Calculated properties

B1 magnesium oxide, H_i–B_Mg pair, charge 0, C3v symmetry, local vibrational mode: the 3rd highest of 4 by r²SCAN → fractional contribution of the defect's boron atom to the kinetic energy of the mode 0.65, fraction of the mode's kinetic energy on an O atom 1.56 Å from the defect's B (largest fraction among 3 such atoms) 0.09, proportion of the vibrational mode's kinetic energy carried by an O neighbour 1.56 Å away from the B of the defect (2nd greatest share of 3 such neighbours) 0.09, fraction of the mode's kinetic energy on an O atom 1.56 Å from the defect's B (3rd largest fraction among 3 such atoms) 0.09, fractional contribution of the defect's hydrogen atom to the kinetic energy of the mode 0.05, angle between ⟨111⟩ and the displacement of the defect B atom 1 °
H-adsorbed monolayer MoS2 at a coverage of 2.9 H nm⁻², removal of one surface atom as H2S(g), surface area of 1.40 nm² per cell by HSE06//r²SCAN+rVV10 (remark: not checked against measurements; an upper bound) → ΔE_rem (minimum over sites found, any ligands supplied by the surface) -2.97 eV
the gas-phase dissociation WPhCl5⁻ → WPhCl4⁻ + Cl by ωB97M-V//ωB97X-D3(BJ) (remark: not checked against measurements; far from the other functionals) → energy of dissociation at 0 K 2.64 eV
PdH (Fm-3m), r2SCAN structure by HSE06 + Boltzmann transport with a constant mean free path (remark: not checked against measurements; the lattice has imaginary phonons at 295 K in one or more functionals) → orbital MR (B ⊥ I, Bλ = 100 T nm, three-axis average) 0.033 %, orbital MR (B ⊥ I, Bλ = 1000 T nm, three-axis average) 2.7 %, three-axis-averaged longitudinal orbital magnetoresistance at Bλ = 100 T·nm 0.088 %, three-axis-averaged longitudinal orbital magnetoresistance at Bλ = 1000 T·nm 7.9 %
H2O adsorbed on Si-terminated tetragonal WSi2(112) by detailed balance with unit sticking on r²SCAN+rVV10//rev-vdW-DF2 (remark: the same calculation in rev-vdW-DF2 missed its lab check on binding energies) → lg(k_des/s⁻¹) at T = 200 °C 9.5, lg(k_des/s⁻¹) at T = 300 °C 10.4, lg(k_des/s⁻¹) at T = 400 °C 11.0
fluorinated m-HfO2(-111) at a coverage of 18.3 F atoms nm⁻², surface Hf atom (bonded to 5 F and 4 O; 2.1 Å below the surface's top heavy atom; one of 3 alike) by r²SCAN ΔSCF on r²SCAN+rVV10 geometries (remark: its lab check passed, but had no case like this; the surface is metastable, as it has a lower form; its calibration, in a metal, may not carry over; less sure for a transition metal in a compound) → E_B(Hf 4f7/2) (E_vac = 0, calibrated to one experimental line) 25.17 eV
Cl-covered Si(001)-2×1, reaction P(SiH3)3(g) + Cl* → P(SiH3)2* + SiH3Cl(g) (exchange with a surface group; the two bonds swap partners) at a surface Ge atom next to Si, 2.36 nm² cell by ωB97M-V//r²SCAN+rVV10 (remark: not checked against measurements; includes a rearrangement after desorption) → maximum uphill energy along the full pathway through desorption, from any state to any later one 0.86 eV
F⁻-induced scission of the Ti–O bond of Ti(OH)3-OSi(OH)3 (a model cluster for Ti silicate) in water, plus 3 explicit H2O, etchant conc. 1 M, route beginning with attachment of the incoming group to the metal by ωB97M-V/C-PCM//B3LYP-D4 (remark: this method missed its lab check; the change with temperature is unreliable; the metal has fewer neighbors than in many solids, so may react far more easily than its film; the metal may hold too few waters; ωB97M-V's barriers on metals are below measured ones; forms with a further bridge, which can be much lower, were left out) → common logarithm of the transition-state theory (TST) rate per bond per second in 1 molar etchant at 80 °C 6.1
a-InGaZnO4 at a low density of 4.75 g/cm³, O atom (bonded to 3 In and 1 Ga; 3.16 Å from the defect) at interstitial H (charge -1; as a hydroxyl; nearest metals In at 2.5 Å, Zn at 2.6 Å, In at 2.8 Å, Zn at 2.8 Å and Zn at 2.8 Å) by r²SCAN (remark: such values missed their lab check; a learned potential made the glass; metals trap two of the electrons, and in HSE06 such forms are almost never as stable as charge +1; includes a lasting rearrangement of the glass) → ¹⁷O quadrupole coupling C_Q (eQV_zz/h) 3.40 MHz, asymmetry parameter of the nuclear quadrupole interaction 0.36
CoCl(NH3)⁻ formation by electron attachment to gas-phase CoCl2(NH3) with loss of a neutral chlorine atom by PBE0-D3(BJ)//ωB97X-D3(BJ) (remark: not checked against measurements; a ground state's spin is unsure) → thermochemical onset at 0 K 3.28 eV
clean Ru(0001), reaction Hf(NO3)4 → HfN4O11* + O* (in which further bonds part too), surface cell area 1.01 nm², p = 10 Pa by transition-state theory on rev-vdW-DF2//r²SCAN+rVV10 (remark: this method missed its lab check on sticking probabilities; an upper limit; no saddle was found) → log10 of the reaction probability per surface collision at 250 °C 0.0
bare Ge(100), with buckled dimers (p(2×2)), etch step CHF3(g) → CHF2 (on 1 Ge) + F (on 1 Ge) (CHF3 breaking its C-F bond), 1.28 nm² cell by RPBE//r²SCAN+rVV10 (remark: not checked against measurements) → initial-state adsorption energy E_ads (negative values indicate binding) 0.18 eV, reaction energy relative to the separated reactants -0.74 eV
SrAg5 (P6/mmm) by PBEsol + Boltzmann transport (remark: the same calculation in r2SCAN missed its lab check) → phonon-limited electron mean free path at 295 K along the a axis, calculated as ρλ divided by the phonon-limited resistivity 16.7 nm, λ_c at 295 K, electron mean free path from (ρλ)_c/ρ_ph,c 18.6 nm, current-weighted electron MFP along a at 295 K 18.1 nm, current-weighted electron MFP along c at 295 K 18.7 nm
Co_Ni substitution at the Σ3 (112)[1-10] STGB in CsCl-type NiAl, segregant areal density 4.98 nm^-2 by PBEsol + Landauer transport (remark: the same calculation in r2SCAN missed its lab check on pure metals' clean boundaries; the solute hardly binds there; the solute's site lies off the boundary plane; what a magnetic solute adds depends strongly on the functional; the functionals differ on the solute's moment; may not be converged; its magnetic state is unsure) → impurity-induced excess boundary resistance (resistance × area) 0.185 fΩ m², RA product 0.466 fΩ m², average reflection probability R 32.9 %, Landauer G/A 0.7057 ×10¹⁵ S/m²
dimethylaluminum chloride on Si(100)(2×1) with one Cl on every dimer atom, coverage 0.85 per nm², reacted: split into AlCH3Cl2 (with Cl from the surface, unbound) and CH3 (on Si), 1 Al-C bond opened by HSE06-D3//r²SCAN+rVV10 (remark: not checked against measurements; counts from the monomer, though the vapour can be largely dimers; other products may be lower) → reactive adsorption energy from the gas (negative if exothermic) -1.27 eV
one Ni atom on free-standing pristine monolayer 1T-HfSe2 by HSE06+rVV10 on r²SCAN+rVV10 geometries (remark: not checked against measurements; may not be converged) → permeation barrier across the sheet, referenced to the landing site 1.94 eV